SnVNb2 in Ama2, #40 was studied in DFT (LDA) (remark: doubtful: it includes the strain energy of another functional's geometry), where its energy relative to the composition-weighted average of V3Sn and Nb3Sn in their Pm-3n forms equals 36.23 meV atom⁻¹.